DFT results

zincite (ZnO), S–N defect pair (S_O–N_O) by PBE0 (remark: N_O–S_O can rearrange into a lower defect; the host may rearrange around N_O(+3)) -> pair binding energy (> 0 is attractive) for N_O⁺³ + S_O⁰ -> (N_O–S_O)⁺³ 0.70 eV
(1 0 1)-oriented SrAl₂ surface in #74, top layer Sr, then 2 Al by DFT-r2SCAN -> displacement of surface strontium atoms away from the middle of the slab -0.07 Å
Hf2Pd2InBi in I-42d, (101) surface, ending in Pd over HfBi, Pd and HfIn, from the bulk band edges by DFT-r2SCAN -> ionization energy 4.1 eV
HgIn₄P₄S in #160, La dopant on a Hg site (La_Hg) by r²SCAN+rVV10 with HSE06 band edges -> (+1/0) donor level above the valence band 1.16 eV, (+1/0) donor level below the conduction band 0.01 eV